First-principles data

| Compound | Space group | System | Theory | Remark | Result |
|---|---|---|---|---|---|
| alpha-quartz SiO2 | P3221, trigonal | C incorporated on the Si sublattice adjacent to an interstitial Cu atom, charge +2, C1 symmetry, atom: the defect's C, with 3 O as neighbours | r²SCAN | - | largest principal self-force constant with all other atoms frozen 76.7 eV/Å²; intermediate principal value of the onsite force-constant tensor Φii (all other atoms clamped) 67.9 eV/Å²; smallest eigenvalue of the on-site force-constant matrix with all other atoms held fixed 18.8 eV/Å² |
| zincite (ZnO) | - | Na incorporated on the Zn sublattice adjacent to an interstitial H atom, charge 0, Cs symmetry, atom: the defect's H, with 1 O as neighbours | r²SCAN | - | largest principal self-force constant with all other atoms frozen 44.7 eV/Å²; intermediate principal value of the onsite force-constant tensor Φii (all other atoms clamped) 2.80 eV/Å²; smallest eigenvalue of the on-site force-constant matrix with all other atoms held fixed 2.49 eV/Å²; decrease in harmonic zero-point energy on replacing hydrogen with deuterium 91 meV |
| diamond cubic Si | Fd-3m, cubic | interstitial C atom adjacent to an interstitial C atom, charge -1, C2h symmetry, atom: the defect's C with the longer distance to its nearest Si, with 3 Si as neighbours | r²SCAN | - | largest principal self-force constant with all other atoms frozen 45.1 eV/Å²; intermediate principal value of the onsite force-constant tensor Φii (all other atoms clamped) 16.6 eV/Å²; smallest eigenvalue of the on-site force-constant matrix with all other atoms held fixed 3.91 eV/Å² |
| diamond (C) | - | N at a substitutional site adjacent to S at a substitutional site, charge +1, C3v symmetry, atom: the defect's S, with 3 C as neighbours | r²SCAN | - | largest principal self-force constant with all other atoms frozen 49.0 eV/Å²; intermediate principal value of the onsite force-constant tensor Φii (all other atoms clamped) 47.8 eV/Å²; smallest eigenvalue of the on-site force-constant matrix with all other atoms held fixed 35.4 eV/Å² |
| beta-Si3N4 | - | B incorporated on the Si sublattice adjacent to P incorporated on the Si sublattice, charge 0, C1 symmetry, atom: the defect's P, with 4 N as neighbours | r²SCAN | - | largest principal self-force constant with all other atoms frozen 49.4 eV/Å²; intermediate principal value of the onsite force-constant tensor Φii (all other atoms clamped) 41.3 eV/Å²; smallest eigenvalue of the on-site force-constant matrix with all other atoms held fixed 40.0 eV/Å² |
| zinc-blende GaAs | F-43m, cubic | Be incorporated on the Ga sublattice adjacent to an interstitial H atom, charge 0, C3v symmetry, atom: the defect's Be, with 1 H and 3 As as neighbours | r²SCAN | - | largest principal self-force constant with all other atoms frozen 9.13 eV/Å²; intermediate principal value of the onsite force-constant tensor Φii (all other atoms clamped) 9.09 eV/Å²; smallest eigenvalue of the on-site force-constant matrix with all other atoms held fixed 3.32 eV/Å² |
| bixbyite In2O3 | Ia-3, cubic | C incorporated on the O sublattice, charge +2, C1 symmetry, atom: the defect's C, with 2 O and 2 In as neighbours | r²SCAN | - | largest principal self-force constant with all other atoms frozen 60.8 eV/Å²; intermediate principal value of the onsite force-constant tensor Φii (all other atoms clamped) 47.4 eV/Å²; smallest eigenvalue of the on-site force-constant matrix with all other atoms held fixed 9.13 eV/Å² |
| alpha-Al2O3 | R-3c | C on Al's site next to C on Al's site, charge -4, C1 symmetry, atom: one of the defect's two C, with 1 C and 2 O as neighbours | r²SCAN | - | largest principal self-force constant with all other atoms frozen 91.4 eV/Å²; intermediate principal value of the onsite force-constant tensor Φii (all other atoms clamped) 39.9 eV/Å²; smallest eigenvalue of the on-site force-constant matrix with all other atoms held fixed 12.2 eV/Å² |
| ordered Hf0.5Zr0.5O2 | Pc, monoclinic | Si incorporated on the Hf sublattice adjacent to an interstitial H atom, polar orthorhombic phase, Hf and Zr in alternate (001) planes, charge -1, C1 symmetry, atom: the defect's H, with 1 Si as neighbours | r²SCAN | - | largest principal self-force constant with all other atoms frozen 26.7 eV/Å²; intermediate principal value of the onsite force-constant tensor Φii (all other atoms clamped) 3.26 eV/Å²; smallest eigenvalue of the on-site force-constant matrix with all other atoms held fixed 2.94 eV/Å²; decrease in harmonic zero-point energy on replacing hydrogen with deuterium 80 meV |
| zinc-blende SiGe | F-43m | P on Ge's site next to interstitial H, an ordered alloy, charge 0, C3v symmetry, atom: the defect's H, with 1 Si as neighbours | r²SCAN | - | largest principal self-force constant with all other atoms frozen 12.4 eV/Å²; intermediate principal value of the onsite force-constant tensor Φii (all other atoms clamped) 2.47 eV/Å²; smallest eigenvalue of the on-site force-constant matrix with all other atoms held fixed 2.44 eV/Å²; decrease in harmonic zero-point energy on replacing hydrogen with deuterium 62 meV |
| CuAu-I ordered InGaAs2 | P-4m2 | vacancy of As next to interstitial H, In and Ga in alternate (001) planes (the real alloy is mostly random), charge 0, Cs symmetry, atom: the defect's H, with 1 Ga as neighbours | r²SCAN | the structure may be metastable in r2SCAN | largest principal self-force constant with all other atoms frozen 12.9 eV/Å²; intermediate principal value of the onsite force-constant tensor Φii (all other atoms clamped) 0.95 eV/Å²; smallest eigenvalue of the on-site force-constant matrix with all other atoms held fixed 0.86 eV/Å²; decrease in harmonic zero-point energy on replacing hydrogen with deuterium 51 meV |
| wurtzite AlN | P63mc, hexagonal | Be incorporated on the Al sublattice adjacent to C incorporated on the N sublattice, charge 0, C3v symmetry, atom: the defect's Be, with 3 N as neighbours | r²SCAN | - | largest principal self-force constant with all other atoms frozen 13.3 eV/Å²; intermediate principal value of the onsite force-constant tensor Φii (all other atoms clamped) 13.3 eV/Å²; smallest eigenvalue of the on-site force-constant matrix with all other atoms held fixed 7.87 eV/Å² |
| 2H-MoS2 | P63/mmc, hexagonal | N incorporated on the S sublattice adjacent to an interstitial H atom, 2H polytype, at the measured lattice, charge 0, C3v symmetry, atom: the defect's H, with 1 N as neighbours | r²SCAN | - | largest principal self-force constant with all other atoms frozen 41.2 eV/Å²; intermediate principal value of the onsite force-constant tensor Φii (all other atoms clamped) 2.68 eV/Å²; smallest eigenvalue of the on-site force-constant matrix with all other atoms held fixed 2.66 eV/Å²; decrease in harmonic zero-point energy on replacing hydrogen with deuterium 89 meV |
| 4H-SiC | P63mc | Si on C's site next to interstitial C, 4H polytype, charge 0, C1 symmetry, atom: the defect's C, with 1 C and 3 Si as neighbours | r²SCAN | - | largest principal self-force constant with all other atoms frozen 53.7 eV/Å²; intermediate principal value of the onsite force-constant tensor Φii (all other atoms clamped) 26.9 eV/Å²; smallest eigenvalue of the on-site force-constant matrix with all other atoms held fixed 1.95 eV/Å² |
| monoclinic ZrO2 | - | C incorporated on the O sublattice, charge -2, at a 4-fold site of O, C1 symmetry, atom: the defect's C, with 4 Zr as neighbours | r²SCAN | - | largest principal self-force constant with all other atoms frozen 25.7 eV/Å²; intermediate principal value of the onsite force-constant tensor Φii (all other atoms clamped) 19.3 eV/Å²; smallest eigenvalue of the on-site force-constant matrix with all other atoms held fixed 16.8 eV/Å² |
| m-HfO2 | - | C incorporated on the O sublattice adjacent to an O monovacancy, charge +4, at a 4-fold site of O and a 3-fold site of O, C1 symmetry, atom: the defect's C, with 2 O and 3 Hf as neighbours | r²SCAN | - | largest principal self-force constant with all other atoms frozen 31.3 eV/Å²; intermediate principal value of the onsite force-constant tensor Φii (all other atoms clamped) 10.3 eV/Å²; smallest eigenvalue of the on-site force-constant matrix with all other atoms held fixed 8.91 eV/Å² |
| cubic Y2O3 | Ia-3 | Si on Y's site, charge +1, C2 symmetry, atom: the defect's Si, with 4 O as neighbours | r²SCAN | - | largest principal self-force constant with all other atoms frozen 37.1 eV/Å²; intermediate principal value of the onsite force-constant tensor Φii (all other atoms clamped) 32.9 eV/Å²; smallest eigenvalue of the on-site force-constant matrix with all other atoms held fixed 32.0 eV/Å² |
| 2H-WSe2 | P63/mmc, hexagonal | interstitial H atom, 2H polytype, at the measured lattice, charge +1, D3h symmetry, atom: the defect's H, with 3 W as neighbours | r²SCAN | - | largest principal self-force constant with all other atoms frozen 6.77 eV/Å²; intermediate principal value of the onsite force-constant tensor Φii (all other atoms clamped) 6.72 eV/Å²; smallest eigenvalue of the on-site force-constant matrix with all other atoms held fixed 2.30 eV/Å²; decrease in harmonic zero-point energy on replacing hydrogen with deuterium 63 meV |
| zircon-type HfSiO4 | - | P incorporated on the Si sublattice adjacent to an interstitial H atom, charge -2, C1 symmetry, atom: the defect's H, with 2 Si as neighbours | r²SCAN | the structure may be metastable in r2SCAN | largest principal self-force constant with all other atoms frozen 15.3 eV/Å²; intermediate principal value of the onsite force-constant tensor Φii (all other atoms clamped) 6.90 eV/Å²; smallest eigenvalue of the on-site force-constant matrix with all other atoms held fixed 3.76 eV/Å²; decrease in harmonic zero-point energy on replacing hydrogen with deuterium 79 meV |